[PBE+U] rhombohedral Fe2HfO6Ti (space group R3), under 4.5 GPa pressure: max. atomic spin moment m_s = 3.649 Bohr magnetons
[PET-OMAD-S (machine-learned potential)] rhombohedral Al3B2P3Sb2 (space group R3m), under 4 GPa pressure: volume = 18.6 Å^3/atom
[MACE-MPA-0 (machine-learned potential)] rhombohedral AlMg2Mn3Se8 (space group R-3m), biaxially strained by +1% in the (11-20) plane: strain energy E_s = 1.341 meV/atom, mean in-plane stress σ_∥ (positive = tensile) = 0.927 GPa
[mBJ] tetragonal O6Pb2TiZr (space group P4/mmm): harmonic average of the effective mass of holes over crystal directions = 0.573 m_e
[PBE+D3(BJ)] trigonal Ga2In2S3Se (space group P3m1), ε_biax = +1.5% in the (0001) plane, all other strains zero: mean nearest-neighbor separation = 2.491 Å, d_min(Ga–first shell) = 2.412 Å, distance from Ga to its farthest first-shell neighbor = 2.461 Å
[DFT (PBEsol)] orthorhombic AsB2In2P3 (space group Pmm2): formation energy = 0.09 eV per atom
[DFT-LDA] W7Co (space group Im-3m): magnetization M = 0.14 μB per atom
[PBE+U] monoclinic Co3FeGe2O8 (space group C2/m): magnetization M = 0.07 μB per atom
[SCAN] tetragonal AlHf2InO6 (space group P4/mmm): electronic DOS in a window of about ±0.2 eV centered on the Fermi energy = 0.044 states/eV per atom
[PBE+D3(BJ)] orthorhombic AlAs2CuZn (space group Pmmm): formation energy = 0.21 eV per atom
[GFN1-xTB (tight binding)] hcp Ti, ε_biax = +2.4% in the (0001) plane, all other strains zero (remark: without LO-TO splitting): highest-frequency Γ mode without LO–TO splitting = 292 cm-1
[EAM (force field)] orthorhombic AgCo2Ti (space group Pmm2) (remark: doubtful: it relaxed to a cell whose proportions differ from the given one's by over 8%; without LO-TO splitting): highest-frequency Γ mode without LO–TO splitting = 296 cm-1
[PET-OMAD-S (machine-learned potential)] tetragonal CN3Ti4 (space group P4/mmm): volume = 9.4 Å^3/atom
[SevenNet-l3i5+D3(BJ) (machine-learned potential)] trigonal AgCl6Cs2Ga (space group P-3m1), ε_[0001] = +1.6%, uniaxial (remark: without LO-TO splitting): highest-frequency Γ mode without LO–TO splitting = 257 cm-1
[r2SCAN+rVV10] Re2OsB2 (space group P4/mbm): electronic DOS in a window of about ±0.2 eV centered on the Fermi energy = 0.522 states/eV per atom
[DFT (PBEsol)] monoclinic N2TiZr (space group C2/m) (remark: doubtful: it includes the strain energy of another functional's geometry): formation energy = -1.90 eV per atom